PbSb2Te4, two-dimensional structure, parallel-stacked bilayer with Te directly above non-interfacial Te | HSEsol | electron affinity 4.5 eV
InTe, two-dimensional structure, bilayer, 180° twist, Te on top of In | DFT-HSE06 | electron affinity 3.8 eV